{"compound": "monoclinic Li6YLuAs4", "space_group": "C2/m", "method": "WC", "ΔEf [eV/atom]": -1.03}
{"compound": "tetragonal Ti4WCo3", "space_group": "P4/mmm", "method": "r2SCAN+rVV10", "remark": "doubtful: a missing or small moment may come from starting with too little spin, or none", "ΔEf [eV/atom]": -0.20}
{"compound": "monoclinic RbLiZnS2", "space_group": "C2/c", "method": "PBEsol+D3(BJ)", "remark": "doubtful: it includes the strain energy of another functional's geometry", "ΔEf [eV/atom]": -1.27}
{"compound": "gamma-InSe", "space_group": "R3m", "method": "r2SCAN+D4", "ΔEf [eV/atom]": -0.67, "expt.": "formation enthalpy -118 kJ/mol, or -0.6115 eV/atom (rhombohedral, 298 K)"}
{"compound": "monoclinic Pd5Sn", "space_group": "C2", "method": "r²SCAN", "ΔEf [eV/atom]": -0.35}
{"compound": "Sr2TeH2", "space_group": "I4/mmm", "method": "MS2", "remark": "doubtful: it includes the strain energy of another functional's geometry", "ΔEf [eV/atom]": -1.14}
{"compound": "monoclinic Rh2Co3Ni", "space_group": "C2/m", "method": "HSE", "ΔEf [eV/atom]": -0.21}
{"compound": "orthorhombic TiTaRuAl3", "space_group": "Amm2", "method": "r²SCAN", "ΔEf [eV/atom]": -0.41}
{"compound": "CuInW2O8", "space_group": "C2/c", "method": "rMS-RPBEl", "remark": "doubtful: it includes the strain energy of another functional's geometry", "ΔEf [eV/atom]": -1.54}
{"compound": "Tl2SeSO5", "space_group": "P1", "method": "GGA-PBEsol", "ΔEf [eV/atom]": -0.96}
{"compound": "orthorhombic Ta2Ti2Ir3Rh", "space_group": "Fmmm", "method": "MACE-MPA-0 (machine-learned potential)", "ΔEf [eV/atom]": -0.66}
{"compound": "Mg2In2S2Se3", "space_group": "P-3m1", "method": "r2SCAN+D3(BJ)-ATM", "ΔEf [eV/atom]": -1.13}
{"compound": "tetragonal AgInAt4", "space_group": "I-4", "method": "GGA-PBEsol", "ΔEf [eV/atom]": -0.44}
{"compound": "hexagonal SrZnAg", "space_group": "P-6m2", "method": "r²SCAN", "ΔEf [eV/atom]": -0.26}
{"compound": "Ra4TeSeF4", "space_group": "Cmmm", "method": "PET-MAD-S 1.6 (machine-learned potential)", "ΔEf [eV/atom]": -3.21}
{"compound": "trigonal MgZnMo2N4", "space_group": "P-3m1", "method": "GGA-PBEsol", "ΔEf [eV/atom]": -0.72}
{"compound": "HfZrTiS6", "space_group": "R3", "method": "SCAN+rVV10", "ΔEf [eV/atom]": -1.74}
{"compound": "rhombohedral CsKPdH2", "space_group": "R3m", "method": "HSE", "ΔEf [eV/atom]": -0.32}
{"compound": "monoclinic Na2Li2PtO4", "space_group": "C2/m", "method": "r²SCAN", "ΔEf [eV/atom]": -1.53}
{"compound": "SrMg2P2", "space_group": "P-3m1", "method": "PBEsol+D3", "ΔEf [eV/atom]": -1.03}
{"compound": "YTaB4", "space_group": "P6/mmm", "method": "SCAN", "ΔEf [eV/atom]": -0.74}
{"compound": "VGa3", "space_group": "I4/mmm", "method": "HSE", "ΔEf [eV/atom]": -0.23}
{"compound": "orthorhombic Ti2Ru", "space_group": "Cmcm", "method": "r2SCAN+rVV10", "ΔEf [eV/atom]": -0.58}
{"compound": "rhombohedral MgCrH6", "space_group": "R-3", "method": "DFT-LDA", "remark": "doubtful: it includes the strain energy of another functional's geometry", "ΔEf [eV/atom]": 0.11}